{"compound": "elementary step Rh(acac)(CO)₂* → Rh(acac)(CO)* + CO* on the rhodium (111) surface predosed with 15.9 Zn per nm²", "system": "1.57 nm² cell, acac: acetylacetonate", "method": "rev-vdW-DF2", "remark": "this method missed its lab check on clean surfaces' barriers; it binds differently on the clean surface", "ΔΔE_TS (covered − clean, each vs. gas phase) [eV]": 2.92}
{"compound": "the reaction RhCl2* → RhCl* + Cl* on Al/Rh-terminated RhAl(110) precovered with 7.9 CH per nm²", "system": "1.01 nm² cell", "method": "RPBE//rev-vdW-DF2", "remark": "the barrier may be too high, as the path starts above the reactants' lowest state; the saddle has no imaginary mode on a rigid slab; the surface itself rearranges; the layer rearranges into a higher form than its reference, and a lower one may exist; the search may have missed a lower arrangement of the layer; the barrier may be too low, as DFT didn't follow the whole path", "ΔΔE_TS (covered − clean, each vs. gas phase) [eV]": -0.32}
{"compound": "I loss from SiH₂I₂* to give SiH₂I* and I* on the Si-terminated (111) facet of C54-type TiSi₂ already carrying 8.8 Si adatoms per nm²", "system": "cell cross-section 1.36 nm^2", "method": "optB88-vdW//rev-vdW-DF2", "remark": "the same calculation in rev-vdW-DF2 missed its lab check on clean surfaces' barriers; the clean surface was searched harder than the layer; the clean surface's value is doubtful", "ΔΔE_TS (covered − clean, each vs. gas phase) [eV]": -0.05}
{"compound": "reaction Al(CH3CH(CH2)CH3)3* → Al(CH3CH(CH2)CH3)2* + CH3CH(CH2)CH3* on Al-terminated RuAl(100) precovered with 2.5 (Cp) per nm²", "system": "cell cross-section 1.61 nm^2", "method": "RPBE//rev-vdW-DF2", "remark": "the clean surface was searched harder than the layer; it binds differently on the clean surface", "ΔΔE_TS (covered − clean, each vs. gas phase) [eV]": 1.90}
{"compound": "TaF₅(ads) → TaF₄(ads) + F(ads) on Si-terminated TaSi₂(101̄2), CH₃-precovered at 6.5 nm⁻²", "system": "cell cross-section 1.53 nm^2", "method": "r2SCAN+rVV10//rev-vdW-DF2", "remark": "the same calculation in rev-vdW-DF2 missed its lab check on clean surfaces' barriers; the surface itself rearranges; the layer rearranges into a higher form than its reference, and a lower one may exist; getting through the layer probably has a higher barrier; it binds differently on the clean surface", "ΔΔE_TS (covered − clean, each vs. gas phase) [eV]": 0.43}
{"compound": "the reaction CH3CH2I* → CH3CHI* + H* on Ir(111) precovered with 1.9 (MeCp) per nm²", "system": "1.61 nm² cell", "method": "r2SCAN+rVV10//rev-vdW-DF2", "remark": "the same calculation in rev-vdW-DF2 missed its lab check on clean surfaces' barriers; the barrier may be too high, as the path starts above the reactants' lowest state; the clean surface's cell may differ in width", "ΔΔE_TS (covered − clean, each vs. gas phase) [eV]": 0.50}
{"compound": "surface reaction CH₃CH(CH₃)OH_ads → CH₃CH(CH₃)O_ads + H_ads on Mo(110) with 8.0 × 10¹⁴ cm⁻² of preadsorbed Cl", "system": "cell cross-section 1.12 nm^2", "method": "rev-vdW-DF2", "remark": "this method missed its lab check on clean surfaces' barriers", "ΔΔE_TS (covered − clean, each vs. gas phase) [eV]": 0.96}
{"compound": "the reaction Ru(CH2CHCH2)2(cod)* + O* → Ru(CH2CHCH2)2* + cyclo[CH(O)CH2CH2CHCHCH2CH2CH]* on Ru(0001) precovered with 7.5 O per nm²", "system": "1.59 nm² cell, cod: 1,5-cyclooctadiene", "method": "r2SCAN+rVV10//rev-vdW-DF2", "remark": "the same calculation in rev-vdW-DF2 missed its lab check on clean surfaces' barriers; only an estimate, as no saddle converged; the clean surface's cell may differ in width; the clean surface's value is doubtful", "ΔΔE_TS (covered − clean, each vs. gas phase) [eV]": 2.38}
{"compound": "Rh(CH₂CHCH₂)(CO)₂* → Rh(CH₂CHCH₂)(CO)* + CO* over RhSi(011) in the MnP structure type (b < a < c), Si-terminated, carrying 12.6 Si/nm²", "system": "cell cross-section 1.58 nm^2", "method": "rev-vdW-DF2", "remark": "this method missed its lab check on clean surfaces' barriers; the barrier may be too high, as the path starts above the reactants' lowest state; the search may have missed a lower arrangement of the layer; the clean surface's value is doubtful", "ΔΔE_TS (covered − clean, each vs. gas phase) [eV]": 1.33}
{"compound": "the reaction Pt(CH3)3(Cp)* → Pt(CH2)(CH3)2(Cp)* + H* on Si-terminated PtSi(011) (axes b < a < c) precovered with 17.7 Pt per nm²", "system": "1.58 nm² cell", "method": "rev-vdW-DF2", "remark": "this method missed its lab check on clean surfaces' barriers; the barrier may be far too high, as the path may not begin at the reactant's lowest pose; it binds differently on the clean surface", "ΔΔE_TS (covered − clean, each vs. gas phase) [eV]": -1.54}
{"compound": "Al(CH₃)₂Cl(ads) → Al(CH₃)₂(ads) + Cl(ads) on Al-terminated Al₃Ta(110), N(CH₃)₂-precovered at 3.6 nm⁻²", "system": "cell cross-section 1.4 nm^2", "method": "r2SCAN+rVV10//rev-vdW-DF2", "remark": "the same calculation in rev-vdW-DF2 missed its lab check on clean surfaces' barriers; the layer rearranges into a higher form than its reference, and a lower one may exist; the clean surface's value is doubtful", "ΔΔE_TS (covered − clean, each vs. gas phase) [eV]": 0.81}
{"compound": "the reaction MoO2Cl2* → MoO2Cl* + Cl* on Si-terminated tetragonal MoSi2(112) precovered with 4.0 N(CH3)2 per nm²", "system": "1.24 nm² cell", "method": "RPBE//rev-vdW-DF2", "remark": "the saddle has no imaginary mode on a rigid slab; the surface itself rearranges", "ΔΔE_TS (covered − clean, each vs. gas phase) [eV]": 1.28}
{"compound": "TiI* → Ti* + I* on Al₃Ti(110), Al termination, C precoverage 10.7 nm⁻²", "system": "cell cross-section 1.4 nm^2", "method": "optB88-vdW//rev-vdW-DF2", "remark": "the same calculation in rev-vdW-DF2 missed its lab check on clean surfaces' barriers; the layer has a lower arrangement that the search missed; the surface itself rearranges; may include a further rebuilding of the surface", "ΔΔE_TS (covered − clean, each vs. gas phase) [eV]": -2.93}
{"compound": "reaction NiCp(NO)* → Ni(NO)* + (Cp)* on Si-terminated NiSi2(111) precovered with 7.8 Cl per nm²", "system": "cell cross-section 1.15 nm^2", "method": "rev-vdW-DF2", "remark": "this method missed its lab check on clean surfaces' barriers; the surface itself rearranges; the layer rearranges into a higher form than its reference, and a lower one may exist; the clean surface was searched harder than the layer; only an estimate, as no saddle converged; it binds differently on the clean surface", "ΔΔE_TS (covered − clean, each vs. gas phase) [eV]": 2.05}
{"compound": "reaction Ni(iPr-amd)2* → Ni(CH3CH(CH3)NC(CH2)NCH(CH3)CH3)(iPr-amd)* + H* on Ni/Si-terminated NiSi(111) precovered with 0.6 iPr-amd per nm²", "system": "1.54 nm² cell, iPr-amd: N,N'-diisopropylacetamidinate", "method": "r2SCAN+rVV10//rev-vdW-DF2", "remark": "the same calculation in rev-vdW-DF2 missed its lab check on clean surfaces' barriers; the clean surface was searched harder than the layer; it binds differently on the clean surface", "ΔΔE_TS (covered − clean, each vs. gas phase) [eV]": 1.28}
{"compound": "SiH₂I₂(ads) → SiHI₂(ads) + H(ads) on Si-terminated tetragonal WSi₂(112), CH₃-precovered at 4.8 nm⁻²", "system": "cell cross-section 1.24 nm^2", "method": "rev-vdW-DF2", "remark": "this method missed its lab check on clean surfaces' barriers; the surface itself rearranges; the layer rearranges into a higher form than its reference, and a lower one may exist; it binds differently on the clean surface", "ΔΔE_TS (covered − clean, each vs. gas phase) [eV]": 1.22}
{"compound": "decomposition of Si₃H₈* to SiH₃SiH₂SiH₂* + H* over silicon-terminated Mo₃Si(110) with preadsorbed chlorine (8.9 atoms/nm²)", "system": "cell cross-section 1.35 nm^2", "method": "RPBE//rev-vdW-DF2", "remark": "the barrier may be too high, as the path starts above the reactants' lowest state; the saddle has no imaginary mode on a rigid slab; the layer rearranges into a higher form than its reference, and a lower one may exist; the barrier may be too low, as DFT didn't follow the whole path; it binds differently on the clean surface", "ΔΔE_TS (covered − clean, each vs. gas phase) [eV]": 3.55}
{"compound": "reaction ScCp2Cl* → ScCp2* + Cl* on Al/Sc-terminated Al3Sc(111) precovered with 6.9 Cl per nm²", "system": "cell cross-section 2.03 nm^2", "method": "RPBE//rev-vdW-DF2", "remark": "the barrier may be too high, as the path starts above the reactants' lowest state", "ΔΔE_TS (covered − clean, each vs. gas phase) [eV]": 1.70}
{"compound": "the reaction NiCp(NO)* → Ni(cyclo[CCHCHCHCH])(NO)* + H* on Al/Ni-terminated NiAl(110) precovered with 3.0 (Cp) per nm²", "system": "1.64 nm² cell", "method": "optB88-vdW//rev-vdW-DF2", "remark": "the same calculation in rev-vdW-DF2 missed its lab check on clean surfaces' barriers; the clean surface's cell may differ in width", "ΔΔE_TS (covered − clean, each vs. gas phase) [eV]": 0.55}